crystal & symmetry & system & functional & remark & result \\
\hline
amorphous Si3N4 with 4.3 NH2 and 4.3 NH per nm² & - & reaction [C5H7O2]* + Ti(NMe2)4 → NMe2* + [C5H7O2]Ti(NMe2)3 (Ti(NMe2)4 = tetrakis(dimethylamido)titanium) at a full inhibitor layer of acetylacetone (enol) (bound by Hacac + NH2* → C5H7O2* + NH3; 3.4 per nm²), 1.16 nm² cell, gas at 10 Pa & transition-state theory on HSE06-D3(BJ)//r²SCAN+rVV10 & not checked against measurements; from a constrained structure, not a true saddle; its edge-sharing tetrahedra may be unusually reactive; one patch of a glass that a learned potential made; the slab has a lower form; with estimated vibrations & Arrhenius activation energy referenced to the adsorbed state at 250 °C 5.76 eV; log k (base 10, k in s⁻¹) for the surface reaction from the adsorbed state at 250 °C -44.7; log10 of the fraction of impinging molecules that react at 250 °C -57.4 \\
Σ3 (112)[1-10] symmetric tilt grain boundary in rock-salt TiC & - & - & r2SCAN & - & distance from the centre of the largest interstitial void to the nearest atomic nucleus 1.98 Å \\
the gas-phase reaction SnH3(OtBu) → SnH2(OtBu) + H & - & - & a collision-limit estimate on PBE0-D3(BJ) & not checked against measurements & log₁₀ of the upper-bound high-pressure-limit rate coefficient in s⁻¹ at 200 °C -15.9; log₁₀ of the upper-bound high-pressure-limit rate coefficient in s⁻¹ at 300 °C -10.1; log₁₀ of the upper-bound high-pressure-limit rate coefficient in s⁻¹ at 400 °C -6.1 \\
hydrogenated a-SiC containing 42 atom % H (Si₄₀C₄₄H₆₀ supercell) & - & reaction Si-H + HF → Si-F + H2 of one molecule with one Si-H bond, at one 1.5 Å bond picked for a low product, with the attacked Si bonded to 1 H and 3 C, and the leaving H to 1 Si, in the product & r²SCAN+rVV10 & the glass is a bond-switching model & Si–F_mol distance at the attacked Si 1.64 Å \\
gas-phase ion-pair formation e⁻ + NiF(dmamp) → Ni(dmamp)⁺ + F⁻ + e⁻ & - & dmamp: 1-dimethylamino-2-methyl-2-propoxo & ωB97M-V//ωB97X-D3(BJ) & not checked against measurements & 0 K thermochemical limit for the reaction 8.32 eV \\
8-cation-layer unsupported (100) slab of anatase TiO₂ (space group I41/amd) & - & 2×1 supercell, 4 × (NH substituted for O) per 72 Å² cell on each surface & one-shot HSE06 on r²SCAN+rVV10 orbitals and geometries & this method missed its lab check; sensitive to the arrangement of H; the k-mesh can miss a band edge & ionisation energy from the bulk band edge (mean of both faces) 7.34 eV \\
hcp elemental ruthenium & P6₃/mmc & Ge_Ru defect & RPBE & the same calculation in PBEsol missed its lab check & lowest principal elastic dipole moment (positive sign: defect expands the lattice) 1.2 eV; second-largest principal component of the elastic dipole tensor (positive if the defect expands the lattice) 1.2 eV; P_1 (elastic dipole principal values ordered P_1 ≥ P_2 ≥ P_3, positive for dilatation of the crystal) 3.9 eV \\
dissociation of adsorbed AlH₂(N(CH₃)₃) into adsorbed AlH₂ and adsorbed N(CH₃)₃ on Al-terminated Al₃Ta(110) & - & - & r²SCAN+rVV10//rev-vdW-DF2 & this method puts whole depositions too far uphill & energy change of the surface reaction, each species adsorbed on its own 0.22 eV \\
hexagonal carborundum & P6₃mc & (6,2) DSSF on (0001), 4H polytype, Zhdanov stacking sequence running towards the silicon face, 3% compression perpendicular to the plane, constant-stress conditions with the mechanical work included, periodically repeated at 49 Å intervals & HSE06 on r²SCAN geometries & not checked against measurements & calculated band-gap shrinkage 0.749 eV; ΔE_VBM (E_VBM minus that of the perfect crystal) 0.018 eV; CBM shift relative to the perfect crystal -0.731 eV; calculated band gap of the perfect crystal 3.009 eV \\
gaseous Hacac & - & name: acetylacetone (enol) & r²SCAN-D4//ωB97X-D3(BJ) & this method's mean absolute error is over its lab check's limit; more diffuse functions might bind the anion more; the ion is at best metastable; a dipole-bound anion wouldn't show in this basis & AEA 0.00 eV \\
gas-phase reaction Ti(OMe)3(OEt) → Ti(OMe)2(OEt) + OMe & - & - & PBE0-D3(BJ) & - & initial-state Ti-O bond length for the ligand that is lost 1.799 Å; overall Wiberg-Mayer bond order between the leaving ligand and the rest of the complex 0.94; relaxed force constant of the dissociating bond 328 N/m; Bader charge of the leaving ligand in the reactant -0.59 e; electronic dissociation energy to unrelaxed fragments 430 kJ/mol \\
amorphous In-Zn oxide (In:Zn = 1:3) & - & In atom (bonded to 6 O; to 5 O without the defect; 2.48 Å from the defect) at interstitial H (charge +1; as a hydroxyl; nearest metals Zn at 2.3 Å, In at 2.5 Å, Zn at 2.7 Å, Zn at 2.7 Å and Zn at 2.8 Å) & r2SCAN & not checked against measurements; a learned potential made the glass; includes a lasting rearrangement of the glass; without the cell's charged background, about 0.2 eV higher per unit of positive charge; with the core hole its sign may differ & initial-state In 1s core-level binding energy shift relative to the In average in the defect-free film -0.12 eV; initial-state In 1s core-level binding energy shift relative to the same atom in the defect-free structure 0.19 eV \\
low-density non-crystalline InGaZnO₄ (mass density 5.24 g/cm³) & - & O atom (bonded to 2 In, 1 Ga and 1 Zn at 2.08 to 2.33 Å), quenched sample no. 1, free of defects & r²SCAN with semicore states & such values missed their lab check; a learned potential made the glass & ¹⁷O quadrupolar coupling constant C_Q -3.15 MHz \\
gaseous NHtBu & - & name: tert-butylaminyl radical & ωB97M-V//ωB97X-D3(BJ) & not checked against measurements; spin-contaminated & vertical ionization potential 9.75 eV \\
the aqueous conversion of [FeCl3(OH)]⁻ (tetrahedral, sextet) to [FeCl3(OH)(H2O)]⁻ (trigonal bipyramidal, sextet) & - & balanced by liquid water & PBE0-D3(BJ)/SMD//B3LYP-D4 with no outer waters & not checked against measurements & standard Gibbs energy change (ΔG°, 25 °C) 22.8 kJ/mol \\
tetragonal (P42/nmc) ZrO2 with Gd on 6.25% of the cation sites and compensating vacancies on 1.56% of the O sites & - & clamped to the polar phase's (001) plane at +1% biaxial strain, in its own lowest orientation, one quasi-random Zr30Gd2O63 cell & LDA & the same calculation in r2SCAN+rVV10 missed its lab check & energy relative to the polar orthorhombic Pca2_1 film 6.2 meV per formula unit \\